DFT results

DFT (r2SCAN) gives the N₂ interstitial in amorphous In-Ga oxide with a cation ratio of In:Ga = 1:5 (at a site beside a void where it rests at charge 0 as an N2 molecule, with N bonded to no metal, and N bonded to no metal, Fermi level at the conduction band minimum, against N2 gas) (remark: a learned potential made the glass; not checked against measurements; without dispersion; one site in one model) a formation energy (charge 0) of 1.16 eV.

ωB97X-D3(BJ) predicts that gaseous GaH3(thf)⁻ (doublet, in loosely held pieces, anion of: trihydrido(tetrahydrofuran)gallium) (remark: the ion is at best metastable) has a shortest Ga-H distance of 1.621 Å and a Ga-O distance of 4.974 Å.

PBEsol at r²SCAN's lattice gives Si on the C site in 4H-SiC in P6₃mc (4H polytype, charge 0, C3v symmetry) a mean distance from Si to 4 Si neighbours (for the defect's Si) of 2.153 Å.

rev-vdW-DF2 predicts that the WCl₂* + H* -> WCl* + HCl* step on the Si-terminated tetragonal WSi₂(112) slab (remark: this method missed its lab check) has an activation barrier from the separately adsorbed reactants of 1.68 eV.

PBEsol on r²SCAN geometries gives W on Ta's site in amorphous Ru50Ta50 (mean over sites) (remark: the same calculation in r2SCAN missed its lab check; a learned potential made the glass; only 1 site gave a value; sites were chosen for an easy hop of the host's atom) an activation energy of the vacancy hop relative to Ta's own (barrier difference less binding) of 0.14 eV.

RPBE//rev-vdW-DF2 predicts that the splitting of surface-bound Ta(NH)F₂ into surface-bound TaF₂ and NH on the nitrogen-terminated (101̄1) face of the epsilon phase of TaN (remark: this method puts whole depositions too far uphill) has a reaction energy (each species adsorbed separately) of 0.20 eV.

LDA on r²SCAN geometries predicts that slip by 1/3[1-100] on (0001) in hexagonal ZnO in P6₃mc (in the glide set, under 3% compressive strain along the plane's normal, counting the work against that constant stress) (remark: not checked against measurements) has a unstable stacking fault energy (relaxed only along the normal) of 1239 mJ/m² and a fault energy after the whole slip (relaxed only along the normal) of 64.6 mJ/m².

DFT (r2SCAN) gives an O atom (bonded to 2 In, 1 Ga and 1 Zn; 2.45 Å from the defect) at an O vacancy holding one H (charge -1; as H on metal; the missing O was bonded to 1 In and 2 Ga; nearest metals Ga at 1.7 Å, Ga at 1.8 Å, In at 2.5 Å, Ga at 3.4 Å and Zn at 3.4 Å) in amorphous InGaZnO₄ quenched at 270 K/ps (remark: not checked against measurements; a learned potential made the glass; metals trap two of the electrons, and in HSE06 such forms are almost never as stable as charge +1; includes a lasting rearrangement of the glass; without the cell's charged background, about 0.2 eV higher per unit of positive charge; with the core hole its sign may differ) an initial-state O 1s binding-energy shift (relative to its element's mean in the defect-free film) of 0.54 eV and an initial-state O 1s binding-energy shift (relative to the same atom without the defect) of 0.40 eV.

transition-state theory on optB88-vdW//r²SCAN+rVV10 gives the reaction Hf(NMe2)4 → Hf(NMe2)3* + NMe2* (Hf(NMe2)4 = tetrakis(dimethylamido)hafnium) at a full inhibitor layer of hexanethiol (bound by HexSH → C6H13S* + ½ H2; 5.7 per nm²), less one molecule per cell, on pristine Ru(0001) (1.57 nm² cell, gas at 10 Pa) (remark: not checked against measurements; a structure isn't fully relaxed; from a constrained structure, not a true saddle; the final products' energy is unknown; with estimated vibrations) a log10 of the net rate per site in s⁻¹, ignoring competing reactions (150 °C) of -73.3, a log10 of the net rate per site in s⁻¹, ignoring competing reactions (250 °C) of -60.5 and a log10 of the net rate per site in s⁻¹, ignoring competing reactions (350 °C) of -51.9.

LAK on r²SCAN geometries gives an In atom (neighbours O at 2.11, 2.12, 2.13, 2.16 and 2.21 Å; nearest metal Zn at 3.06 Å; 3.95 Å from the defect) at an O vacancy (charge +1; the missing O was bonded to 1 In and 2 Zn; nearest metals Zn at 1.7 Å, Zn at 2.2 Å, In at 2.2 Å, Zn at 2.8 Å and In at 3.2 Å) in amorphous In-Ga-Zn-O (In:Ga:Zn = 1:1:2) (remark: not checked against measurements; a learned potential made the glass; it may ionize in a larger cell; the isotropic part lacks core polarization; this form is never the stable one in HSE06) an isotropic ¹¹⁵In hyperfine coupling of 90.0 MHz, a principal ¹¹⁵In hyperfine value (smallest in size) of 90.0 MHz, a principal ¹¹⁵In hyperfine value (middle in size) of 90.0 MHz and a principal ¹¹⁵In hyperfine value (largest in size) of 92.0 MHz.

HSE06 on r²SCAN geometries gives an In atom (bonded to 4 O; to 5 O without the defect; 2.56 Å from the defect) at an O vacancy holding one H (charge +1; as H on metal; the missing O was bonded to 3 In and 1 Ga; nearest metals Ga at 2.1 Å, In at 2.2 Å, In at 2.3 Å, In at 2.6 Å and Zn at 3.6 Å) in amorphous In-Ga-Zn-O (In:Ga:Zn = 3:2:1) (remark: such values missed their lab check, which had only other elements; a learned potential made the glass) a quadrupole coupling C_Q of ¹¹⁵In of 307 MHz.

r²SCAN+rVV10 predicts that H₂/hydroxylated α-Al₂O₃(0001), bridging OH density 15.3 nm⁻² (coverage 0.73 per nm², intact) has a shortest nonbonded distance from adsorbate H to surface O of 2.49 Å and a largest change in H-H bond length on adsorption of 0.006 Å.

r²SCAN+rVV10 gives an m-ZrO₂ (100) slab in vacuum (P21/c, 5 cation layers) (bare) (remark: not checked against measurements) a mean bond length of O bound to 2 cations (at the face with the higher vacuum level) of 1.98 Å, a mean Bader charge of O bound to 2 cations (at the face with the higher vacuum level) of -1.21 e, a mean bond length of O bound to 4 cations (at the face with the higher vacuum level) of 2.25 Å and a mean Bader charge of O bound to 4 cations (at the face with the higher vacuum level) of -1.39 e.

transition-state theory on r²SCAN+rVV10 predicts that the reaction N-H* + Ru(tmm)(CO)3 → N-Ru(CO)3(tmm·H)* (Ru(tmm)(CO)3 = tricarbonyl(trimethylenemethane)ruthenium) at a full inhibitor layer of dichlorodimethylsilane (bound by SiMe2Cl2 + H* → SiC2H6Cl* + HCl; 2.6 per nm²) on amorphous Si₃N₄ film surface with NH₂ and NH site densities of 4.3 and 4.3 nm⁻², respectively (1.16 nm² cell, gas at 10 Pa) (remark: not checked against measurements; from a constrained structure, not a true saddle; its edge-sharing tetrahedra may be unusually reactive; one patch of a glass that a learned potential made; the product can fall back, so it assumes a further step that takes 1 s; the slab has a lower form; with estimated vibrations) has a log10 of the net rate per site in s⁻¹, ignoring competing reactions (150 °C) of -38.1, a log10 of the net rate per site in s⁻¹, ignoring competing reactions (250 °C) of -33.4 and a log10 of the net rate per site in s⁻¹, ignoring competing reactions (350 °C) of -30.2.

harmonic transition-state theory on rev-vdW-DF2 predicts that CoH(PF₃)₄(ads) → CoH(PF₃)₃(ads) + PF₃(ads) on mixed-terminated (Al/Co) CoAl(110) (remark: this method missed its lab check on barriers; only an estimate, as no saddle converged; a reactant or product has no intact minimum; further bonds break past the saddle) has a log10 of the forward rate constant in s⁻¹ (200 °C) of 1.0, a log10 of the forward rate constant in s⁻¹ (300 °C) of 3.1, a log10 of the forward rate constant in s⁻¹ (400 °C) of 4.6 and a log10 of the reaction probability per collision from the gas (300 °C) of -10.2.

DFT-PBEsol predicts that a substitutional Cd impurity in hcp Co in P6₃/mmc (remark: the same calculation in RPBE missed its lab check) has a relaxation volume of 7.7 Å³, a slope of the formation energy with tensile biaxial strain in the (001) plane of -165 meV/% and a slope of the formation energy with tensile strain under uniaxial stress along [100] of -48 meV/%.

hybrid DFT (HSE06) predicts that an adatom of F on free-standing monolayer 1T-SnS2 (remark: the same atoms are lower as another defect; such values missed their lab check) has a transition level above valence band (+1/-1) of 1.42 eV, a transition level below conduction band (+1/-1) of 1.11 eV and a transition level relative to the vacuum level (+1/-1) of -6.02 eV.

LAK on r²SCAN geometries predicts that an O atom (bonded to 2 In and 1 Zn; 1.58 Å from the defect) at interstitial H (charge +1; as a hydroxyl; nearest metals In at 2.5 Å, In at 2.7 Å, In at 2.8 Å, Zn at 2.8 Å and In at 2.9 Å) in amorphous In-Ga-Zn-O (In:Ga:Zn = 2:1:2) (remark: such values missed their lab check; a learned potential made the glass; includes a lasting rearrangement of the glass; the sign means little, as η is near 1) has a quadrupole coupling C_Q of ¹⁷O of 4.26 MHz.

PBE0-D3(BJ) on r²SCAN+rVV10 geometries gives one triplet O2 molecule in Si₄O₅N₂ (amorphous) (remark: not checked against measurements; a learned potential made the glass; the search can miss sites where the gas takes an electron or reacts) a solution energy at the lowest site (from the free gas, negative if bound, median over 5 cells) of -0.09 eV.

hybrid DFT (HSE06) gives Ga substituting for Si in α-quartz SiO₂ in P3₂21 (in its lowest form at each charge) (remark: not checked against measurements) a relaxation volume (charge 0) of 10.0 Å³.

DFT (r2SCAN) gives aluminum at the Σ5 (001) twist grain boundary in face-centered cubic iridium (one solute atom per 0.74 nm²) (remark: only its sign was checked against measurements) a Rice-Wang change in the work of separation per solute atom (negative if embrittling) (solute at its most stable site on either fracture surface) of -0.37 eV and a change in the work of separation per area (solute at its most stable site on either fracture surface) of -0.08 J/m².

harmonic transition-state theory on r²SCAN+rVV10//rev-vdW-DF2 gives the reaction Rh(CH3CH(CH2)CH3)Cl2* → Rh(CH3C(CH2)CH3)Cl2* + H* on Al/Rh-terminated RhAl(110) (remark: the same calculation in rev-vdW-DF2 missed its lab check on barriers; the saddle is mainly another motion than the bond's breaking; further bonds break past the saddle) a log10 of the forward rate constant in s⁻¹ (200 °C) of 10.7, a log10 of the forward rate constant in s⁻¹ (300 °C) of 11.1, a log10 of the forward rate constant in s⁻¹ (400 °C) of 11.4 and a log10 of the backward rate constant in s⁻¹ (300 °C, per site at unit coverages) of 5.0.

r²SCAN+rVV10 predicts that pristine monolayer hexagonal BN (h-BN), free-standing, with a single calcium atom on it (at the transition state for passing through) has a deformation energy of the sheet of 13.72 eV.

hybrid DFT (HSE06) gives La substituting for Hf in monoclinic HfO₂ (charge +1, spin 1, about C1 symmetry, nucleus: O with 1 O at 2.10 Å and 4 Hf at 2.20 to 2.45 Å, 2.1 Å from the atom with the most spin) (remark: a lower, rearranged state exists) a net p spin on the atom (in its PAW sphere) of 0.383 electrons.